At the transition-state theory on ωB97M-V//r2SCAN+rVV10 with a CCSD(T) cluster correction level, the reaction O-BCl2* + NH3 → O-BCl(NH2)* + HCl (co-reactant's ligand exchange; following O-H* + BCl3 → O-BCl2* + HCl; the grafted B is bonded to one O of the surface) on hydroxylated (101) surface of α-cristobalite SiO2, 4.9 OH nm⁻², all single silanols (1.63 nm² slab cell) (remark: r2SCAN+rVV10 missed its lab check on barriers; the products lie above the transition state) shows a log10 of the number of barrier crossings per second per free site from the gas at 1 Torr, 400 °C of 4.0, a log10 k (s⁻¹) for barrier crossing from the adsorbed state, 100 °C of -0.7, a log10 k (s⁻¹) for barrier crossing from the adsorbed state, 200 °C of 2.3, a log10 k (s⁻¹) for barrier crossing from the adsorbed state, 300 °C of 4.2 and a log10 k (s⁻¹) for barrier crossing from the adsorbed state, 400 °C of 5.6.
According to DFT-r2SCAN, the O interstitial at the coincidence-lattice interface between Al3Sc(111) and Ti(0001) (areal solute density 1/0.87 nm⁻², commensurate 1:4 surface cells, θ = 0°, ε(Ti) = -1.6%, -1.6%) (remark: this method missed its lab check; an idealized interface, with no sites tried inside the Ti; the conductor would break within itself first) has a ΔW_sep per solute atom (Rice-Wang), solute on the Ti fracture surface, negative for embrittlement of -1.34 eV and a change in the Griffith work of interfacial separation due to the solute (solute on the Ti fracture surface) of -0.25 J/m².
According to rev-vdW-DF2, a 1T-HfS2-monolayer-supported Ag4 cluster (not reacted with the substrate) (remark: the same calculation in r2SCAN+rVV10 missed its lab check) has an energy of the heaped or upright form less the flat-lying form of -0.40 eV.
According to ωB97M-V//ωB97X-D3(BJ), the MoCl(OH)⁻ + Cl dissociation channel of electron attachment to an isolated MoCl2(OH) molecule (remark: not checked against measurements) has a thermochemical reaction threshold ΔE(0 K) of 2.72 eV.
At the spin-polarized r2SCAN+rVV10 on geometries relaxed without spin level, a shorted capacitor of tetragonal (P4mm) KNbO3 (001) between VO2-ended SrVO3(001) electrodes (17 cation planes thick, ending in KO, cubic perovskite SrVO3 strained to fit the film, abrupt single-domain model) (remark: the same calculation in r2SCAN+rVV10 missed its lab check; sensitive to the k-mesh; sensitive to spin; carriers spilled into the film in r2SCAN+rVV10, so barriers and fields reflect a pinned band edge, not the interface; includes any change in the interface's bonding) shows a change in the interfacial barrier E_C − E_F on ferroelectric switching (P away from minus toward the electrode) of 0.31 eV.
At the DFT-r2SCAN level, an In atom (bonded to 6 O; 3.69 Å from the defect) at an O vacancy holding two H (charge +2; as one H on metal and a hydroxyl; the missing O was bonded to 2 In and 2 Zn; nearest metals Zn at 1.9 Å, In at 2.0 Å, In at 2.3 Å, Zn at 3.0 Å and Zn at 3.5 Å) in a-InZnO (In:Zn = 1:2) (remark: such values missed their lab check, which had only other elements; a learned potential made the glass) shows a quadrupole coupling constant C_Q of ¹¹⁵In of 268 MHz and an EFG asymmetry parameter η of 0.51.
At the DFT-r2SCAN level, an In atom (bonded to 4 O; to 5 O without the defect; 2.23 Å from the defect) at an O vacancy (charge +2; the missing O was bonded to 1 In and 3 Zn; nearest metals In at 2.2 Å, Zn at 2.3 Å, Zn at 2.4 Å, Zn at 2.5 Å and Ga at 3.6 Å) in a-InGaZnO4 (low density, 5.24 g/cc) (remark: such values missed their lab check, which had only other elements; a learned potential made the glass; includes a lasting rearrangement of the glass) shows a quadrupole coupling constant C_Q of ¹¹⁵In of 176 MHz and an EFG asymmetry parameter η of 0.52.
At the rev-vdW-DF2//r2SCAN+rVV10 level, the etch step (*Ge)(*Si)SiF2 + F2(g) → (*Ge)SiF3 + *SiF (F2 breaking the Si-Si back bond; once the site has reacted with 1 F2; Ge in place of one of the site's Si neighbours) on Si(100)-(2×1), with one F on each dimer atom (1.18 nm² cell) (remark: not checked against measurements) shows a ΔE (separated reactants → product) of -7.03 eV and a reaction energy ΔE at the best site identified (product minus isolated reactants) of -7.38 eV.
According to DD-RSH-CAM, Cr on Si's site in beta-Si3N4 [P63/m] (remark: this method missed its lab check on levels) has a zero-phonon line for electron capture in charge state 0 of 4.30 eV, a lattice reorganization energy λ (e⁻ capture, initial q = 0) of 1.03 eV, a mean phonon energy ħω for electron capture at q = 0 of 112 meV, a lower-bound Huang-Rhys factor for capture of an electron by the defect with charge 0 of 9.1, a classical barrier for electron capture by multiphonon emission at a center of charge 0 of 2.62 eV and an E_em (radiative e⁻ capture, initial charge 0) of 3.28 eV.
According to DFT-r2SCAN, silicon on the gallium sublattice at the As-core 90° Shockley partial dislocation in gallium monoarsenide (GaAs) [#216] (Burgers vector 1/6⟨112⟩, line along ⟨110⟩, glide plane (111), core structure: glide set, with the double-period reconstruction, one defect per 16.0 Å of line) has a shortest bond length of Si at the dislocation core in the +1 charge state of 2.35 Å, a Löwdin Q(Si), core site, charge state +1 of 0.39 e, a distance from the dislocation core center to the most stable site, q = +1 of 6.6 Å and an excess Voronoi volume, in the undecorated dislocation core, of the lowest-energy site for defect charge +1 of -3.8 %.
At the rev-vdW-DF2 level, CH3CH* → CH3* + CH* on Al/Ni-terminated NiAl(110) shows a carbon–carbon distance in the transition structure (bond being broken) of 1.96 Å, a magnitude of the TS imaginary frequency with the slab atoms held fixed of 479 1/cm, a transition-state net Bader charge of the adsorbate of -1.20 e and a ZPVE correction to the forward barrier height of -0.06 eV.
At the ωB97M-V/C-PCM//B3LYP-D4 level, the SiH(OH)2-NHSiH3 + H3PO4 reaction in water (Si–N bond breaking, silicon nitride cluster model) (microsolvated by 3 extra waters, 1 mol/L etchant, associative route) (remark: this method missed its lab check; ωB97M-V's Si-N barriers are far below those from measured etch rates) shows a Δ‡G at 25 °C (greatest increase from the reactants or any preceding local minimum) of 49.8 kJ mol⁻¹ and a log10 of the per-bond transition state theory rate in s⁻¹ at 25 °C in 1 M etchant of 4.1.
According to ωB97X-D3(BJ), gaseous PH2(NCO)⁺ (doublet, cation of: (isocyanato)phosphine) has a phosphorus–hydrogen distance (centre to ligand) of 1.407 Å, a distance between P and N of 1.599 Å, an angle subtended at P by two H atoms of 110 degrees, a narrowest H–P–N angle of 108 degrees and a largest H–P–N bond angle of 112 degrees.
According to r2SCAN on r2SCAN+rVV10 geometries, a surface Ti atom (bonded to 5 N, and to Cl of the adsorbate; 0.1 Å above the adsorbate-free surface's top heavy atom; one of 2 alike) beside the adsorbed product of the step HfCl3* → HfCl2* + Cl* (earlier: HfCl4 dissociates at its bond to Cl) on clean (100)-oriented TiN surface (coverage = 0.86/nm2) (remark: the product may have lower forms) has a ground-state Bader charge of Ti of 1.94 e and a Ti Bader charge (core-hole state, incl. hole charge) of 1.56 e.
According to scalar-relativistic ωB97M-V, an isolated neutral Y–Ir atom pair (lowest state found, referenced to the free atoms) (remark: not checked against measurements; lacks spin-orbit coupling, which matters here) has a potential energy of interaction with the atoms 1.1 Å apart of 138.7 eV, a potential energy of interaction with the atoms 1.2 Å apart of 83.77 eV, a potential energy of interaction with the atoms 1.3 Å apart of 49.66 eV, a potential energy of interaction with the atoms 1.4 Å apart of 28.27 eV, a potential energy of interaction with the atoms 1.5 Å apart of 14.89 eV and a potential energy of interaction with the atoms 1.6 Å apart of 6.604 eV.
According to DFT-PBEsol, GaN [P63mc] (wurtzite structure, in shear on (0001) along [1-100], other stresses relaxed) (remark: the same calculation in r2SCAN missed its lab check) has a theoretical strength in shear τ_th (first local maximum of the Cauchy stress) of 19.7 GPa.
At the DFT-r2SCAN level, a peroxide defect formed by hole self-trapping (charge state +2) in amorphous In-Ga-Zn-O (In:Ga:Zn = 2:3:1) (on atoms no more than a few Å from an O site at the VB top that originally had Zn–O bonds of 1.90 and 1.92 Å and one In–O bond of 2.07 Å) (remark: a learned potential made the glass; not checked against measurements, and a related check on crystals missed; a single hole may be bound too weakly; one site in one model; the holes would rather be in the valence band) shows an effective correlation energy U of -0.17 eV.
At the PBE0-D3(BJ) level, the gas-phase reaction POCl3 → PCl3 + O shows an initial-state P-O bond length for the ligand that is lost of 1.451 Å, a total Mayer-Wiberg bond order to the leaving ligand of 1.36, a relaxed force constant of the cleaved bond, before cleavage of 1101 N/m, a QTAIM charge of the leaving ligand in the reactant of -1.42 e and a vertical bond dissociation energy, electronic energy only of 520 kJ mol⁻¹.
According to DFT-r2SCAN, an O atom (bonded to 3 Ga; 2.78 Å from the defect) at interstitial H (charge -1; as a hydroxyl; nearest metals Ga at 2.5 Å, Ga at 2.5 Å, Zn at 2.5 Å, Zn at 2.6 Å and Zn at 2.8 Å) in amorphous Ga-Zn oxide (Ga:Zn = 1:1) (remark: not checked against measurements; a learned potential made the glass; metals trap two of the electrons, and in HSE06 such forms are almost never as stable as charge +1; without the cell's charged background, about 0.2 eV higher per unit of positive charge; with the core hole its sign may differ) has an initial-state contribution to the O 1s binding energy shift from the average over O atoms in the defect-free film of 0.19 eV and a change in the atom's initial-state O 1s binding energy on introducing the defect of -0.06 eV.
According to LC-ωPBE-D3(BJ)/SMD//B3LYP-D4, the aqueous cleavage of the Si-N bond of SiF3-N(SiH3)2 (a cluster model of silicon nitride) by HO2⁻ (keeping its O-O bond) (microsolvated by 3 extra waters, 1 mol/L etchant, associative route) (remark: this method missed its lab check; the change with temperature is unreliable; ωB97M-V's Si-N barriers are far below those from measured etch rates) has a log10 of the per-bond transition state theory rate in s⁻¹ at 80 °C in 1 M etchant of 1.7.
At the rev-vdW-DF2 level, the (211) surface of copper dialuminide (CuAl2) [#140] (outer planes as cut: Al/Cu/Cu/Al at depths of 0.0/0.2/1.4/1.6 Å, axes: 6.0 × 6.0 × 4.9 Å) (remark: not checked against measurements; the surface reconstructs far from this termination) shows a γ_surf (at mid-range chemical potentials) of 1.71 J/m², a γ_surf (Al-poor limit) of 1.70 J/m² and a γ_surf (Al-rich limit) of 1.72 J/m².
At the r2SCAN-D4//ωB97X-D3(BJ) level, the gas-phase dissociative electron attachment e⁻ + MoEt → Mo + C2H5⁻ (remark: not checked against measurements) shows a thermochemical reaction threshold ΔE(0 K) of 2.18 eV.
According to RPBE//rev-vdW-DF2, the dissociation of adsorbed CH3NCH2 into adsorbed CH2NCH2 and H on Cu(111) has an E_TS − E_IS, with the adsorbed reactant as initial state of 1.48 eV and an energy of the activated complex relative to the reactant in the gas phase of 1.45 eV.
At the DFT-r2SCAN level, L21 Ru2NbAl (after r2SCAN structural relaxation) (remark: its Fermi surface is small, so slight doping could change this greatly; it has a gap, or nearly one, in some functional, so may be no metal) shows an average Fermi velocity of 3.61 ×10⁵ m/s.